DFT results

Crystal & Symmetry & System & Method & Remark & Result & experiment \\
\hline
tetragonal Mn$_{2}$Al$_{5}$ & P4/mbm, no. 127 & - & r2SCAN & - & shear modulus μ 68 GPa; elastic modulus 168 GPa & - \\
tetragonal NaCu$_{2}$O$_{4}$ & I4$_{1}$/a, no. 88 & - & r2SCAN & - & shear modulus μ 24 GPa; elastic modulus 65 GPa & - \\
orthorhombic SnO$_{2}$(N$_{2}$O$_{4}$) & Pca2$_{1}$, no. 29 & - & r2SCAN+rVV10 & - & atomic volume 12.1 Å3/atom & - \\
Cu3HgS8 & C2/m & (22-1) surface & r2SCAN+rVV10 & - & work function 5.19 eV & - \\
trigonal ZrTa$_{2}$C$_{2}$ & P3m1, no. 156 & non-spin-polarized & r2SCAN & - & ΔH$_{f}$ -0.67 eV/atom & - \\
orthorhombic LaInSe$_{3}$ & Pnma, no. 62 & - & r2SCAN+rVV10 & - & ΔH$_{f}$ -1.44 eV/atom & - \\
hexagonal RbZnSb & P6$_{3}$/mmc, no. 194 & - & r2SCAN+rVV10 & - & ΔH$_{f}$ -0.49 eV/atom & - \\
Ag(BF4)F & P4/n & - & r2SCAN+rVV10 & - & shear modulus μ 14 GPa; elastic modulus 37 GPa & - \\
monoclinic LaCu$_{2}$O$_{4}$ & C2/c, no. 15 & - & r2SCAN+U & - & density ρ 6.49 g/cc & - \\
YFeC2 & Amm2 & (100) surface & r2SCAN & - & surface formation energy 1.81 J/m2 & - \\
orthorhombic Ca$_{2}$Fe$_{2}$TaN$_{5}$ & Cmc2$_{1}$, no. 36 & - & r2SCAN & - & site magnetic moment (max.) 3.19 μB; μ$_{0M}$ 0.00 T; energy by which FM order is favored over the best competing order -591 meV per magnetic atom & - \\
tetragonal LiGaS$_{2}$ (001) & I$\bar{4}$2d, no. 122 & - & r2SCAN & - & surface formation energy 0.49 J/m2 & - \\
triclinic YV$_{6}$S$_{8}$ & P1, no. 1 & - & r2SCAN & - & net magnetization 0.00 Bohr magnetons per atom & - \\
tetragonal Na$_{2}$CdZnBr$_{4}$ (103) & I$\bar{4}$2m, no. 121 & - & r2SCAN & - & surface formation energy 0.02 J/m2 & - \\
monoclinic CuAsF$_{5}$ & P2$_{1}$, no. 4 & - & r2SCAN+rVV10 & - & density ρ 4.10 g/cc; ΔE vs. competing phases 16 meV atom⁻¹; crystal binding energy relative to isolated atoms 3.75 eV/atom & - \\
tetragonal AlSnO$_{2}$ & I4/mmm, no. 139 & - & r2SCAN+rVV10 & - & density ρ 4.11 g/cc; ΔE vs. competing phases 357 meV atom⁻¹; crystal binding energy relative to isolated atoms 5.34 eV/atom; electronic density of states at the Fermi level N(E$_{F}$) 0.17 per eV per atom & - \\
BaMnF6 & R-3m & - & r2SCAN+U & the magnetic order is undecided & site magnetic moment (max.) 2.50 μB; μ$_{0M}$ 0.32 T; energy by which FM order is favored over the best competing order 0.0 meV per magnetic atom & - \\
tetragonal Na$_{4}$Cd$_{2}$Bi$_{2}$O & I4/mmm, no. 139 & - & r2SCAN+rVV10 & - & ΔH$_{f}$ -0.70 eV/atom & - \\
tetragonal Ti$_{5}$NbNi$_{4}$ (211) & P4/m, no. 83 & non-spin-polarized & r2SCAN & - & work function 4.09 eV & - \\
tetragonal Th$_{4}$AuBi$_{2}$As (112) & P4/mmm, no. 123 & - & r2SCAN+rVV10 & - & surface formation energy 0.98 J/m2 & - \\
B4O5S & C2 & - & derived from diffusion Monte Carlo on cohesion (with LDA's fixed nodes) and from the RPA on formation and cohesion (on r2SCAN's orbitals) & - & RPA underestimation of the cohesive energy 0.41 eV/atom & - \\
monoclinic CuZrSbO$_{5}$ & Cc, no. 9 & - & r2SCAN+rVV10 & - & atomic volume 11.5 Å3/atom & - \\
monoclinic Ni$_{2}$BeSi (100) & P2$_{1}$, no. 4 & non-spin-polarized & r2SCAN & - & surface formation energy 2.03 J/m2 & - \\
Li3Nb4O12 & P1 & - & r2SCAN & - & atomic volume 11.3 Å3/atom & - \\
weberite Cd$_{2}$Sb$_{2}$O$_{7}$ & - & - & HSE06 & - & theoretical band-gap energy 2.50 eV & - \\
tetragonal Bi$_{2}$CuO$_{4}$ & I4/mmm, no. 139 & - & HSE06 & - & site magnetic moment (max.) 0.66 μB; μ$_{0M}$ 0.00 T & Bi2CuO4 (P4/ncc): ordered moment 0.63 μB (for Cu, very low temperature) \\
tetragonal Th$_{2}$NiC$_{2}$ & I4/mmm, no. 139 & - & r2SCAN & - & shear modulus μ 55 GPa; elastic modulus 145 GPa & - \\
CuFeO3 & R-3 & - & r2SCAN+U & - & net magnetization 0.60 Bohr magnetons per atom & - \\
Pd5Si2F2 & P21 & - & r2SCAN & - & atomic volume 16.0 Å3/atom & - \\
BaIn2RuO6 & P-1 & - & r2SCAN & - & ΔH$_{f}$ -1.87 eV/atom & - \\
Cu4CrSe5 & P4/mmm & - & r2SCAN+rVV10 & - & net magnetization 0.00 Bohr magnetons per atom & - \\
tetragonal Mg$_{2}$SnGeP$_{4}$ & I$\bar{4}$, no. 82 & - & r2SCAN & - & atomic volume 23.5 Å3/atom & - \\